Computed values

| crystal | system | theory | remark | result |
|---|---|---|---|---|
| the reaction CH2CHCCH* + O* → CHCHCCH* + OH* on Ir(211) | - | RPBE//rev-vdW-DF2 | not checked against measurements | reaction energy (each species adsorbed separately) 0.23 eV |
| surface reaction between RhCl(PF3)2* and BH2* giving Rh(PF3)2* and BH2Cl* on rhodium (111) | - | RPBE//rev-vdW-DF2 | this method puts whole depositions too far uphill | reaction energy (each species adsorbed separately) -0.01 eV |
| reaction Ti(N(CH3)2)(Cp)* → Ti(N(CH3)2)* + (Cp)* on Si/Ti-terminated C54-TiSi2(131) (axes a < b < c) | - | rev-vdW-DF2 | this method puts whole depositions too far uphill | reaction energy (each species adsorbed separately) 0.88 eV |
| Ru (0001), bare | reaction Ru(C6H6)(chd) → Ru(chd)* + C6H6* (Ru(C6H6)(chd) = (benzene)(1,3-cyclohexadiene)ruthenium), 1.01 nm² cell | rev-vdW-DF2//r2SCAN+rVV10 | not checked against measurements | reaction energy (from the separated reactants to the adsorbed products) -3.57 eV |
| a-SiO2 slab with 4.1 surface OH per nm² | reaction [C2H3O2]* + Hf(MeCp)2Me(OMe) → Me* + [C2H3O2]Hf(MeCp)2(OMe) (Hf(MeCp)2Me(OMe) = methoxo(methyl)bis(methylcyclopentadienyl)hafnium) at a full inhibitor layer of acetic acid (bound by AcOH + OH* → C2H3O2* + H2O; 3.4 per nm²), 1.45 nm² cell | rev-vdW-DF2//r2SCAN+rVV10 | not checked against measurements; one patch of a glass that a learned potential made; the separated products may be too high; the slab has a lower form | reaction energy (from the separated reactants to the separated products) -0.71 eV |
| SiCl3I* → SiCl2I* + Cl* step on the Si-terminated PtSi(011) slab (axes b < a < c) | - | rev-vdW-DF2 | not checked against measurements | reaction energy (each species adsorbed separately) -1.54 eV |
| a-TiO2 slab with 4.1 surface OH per nm² | reaction O-H* + Ru(EtCp)(NC4H4) → O-Ru(EtCp)* + pyrrole (Ru(EtCp)(NC4H4) = (ethylcyclopentadienyl)(pyrrolyl)ruthenium), 1.46 nm² cell | optB88-vdW//r2SCAN+rVV10 | not checked against measurements; one patch of a glass that a learned potential made | reaction energy (from the separated reactants to the adsorbed products) -1.59 eV; reaction energy (from the separated reactants to the separated products) -0.55 eV; reaction energy (from the separated reactants to the separated products, with the surface annealed) -0.76 eV; desorption energy of the gaseous product 1.05 eV |
| reaction Mo((CH3)3CN)2(HN(CH3)2)(N(CH3)2)N* → Mo((CH3)3CN)2(N(CH3)2)N* + HN(CH3)2* on Mo/N-terminated β-Mo2N(001) | - | r2SCAN+rVV10//rev-vdW-DF2 | this method puts whole depositions too far uphill; the program warned about an electronic state | reaction energy (each species adsorbed separately) -1.49 eV |
| *AlH2F → *AlHF + *H on the Al/Ni-terminated NiAl(110) facet | - | optB88-vdW//rev-vdW-DF2 | this method puts whole depositions too far uphill | reaction energy (each species adsorbed separately) 0.01 eV |
| a-HfO2 slab with 6.7 surface OH per nm² | reaction [C5H7O2]* + HfCp(NMe2)3 → NMe2* + [C5H7O2]Hf(C5H5)(NMe2)2* (HfCp(NMe2)3 = (cyclopentadienyl)tris(dimethylamido)hafnium) at a full inhibitor layer of acetylacetone (enol) (bound by Hacac + OH* → C5H7O2* + H2O; 3.3 per nm²), 1.19 nm² cell | optB88-vdW//r2SCAN+rVV10 | not checked against measurements; one patch of a glass that a learned potential made | reaction energy (from the separated reactants to the adsorbed products) 0.14 eV |
| surface reaction SiH4_ads → SiH3_ads + H_ads on Mo(110) with 10.7 × 10¹⁴ cm⁻² of preadsorbed F | 1.12 nm² cell | RPBE//rev-vdW-DF2 | not checked against measurements; the layer rearranges into a higher form than its reference, and a lower one may exist; an adsorbed state may be short-lived; it may split as it lands; the layer has a lower arrangement that the search missed | reaction energy (each species adsorbed separately) -1.21 eV |
| bare W(110) | reaction H2 → H* + H*, 1.13 nm² cell | rev-vdW-DF2//r2SCAN+rVV10 | not checked against measurements | reaction energy (from the separated reactants to the adsorbed products) -1.44 eV |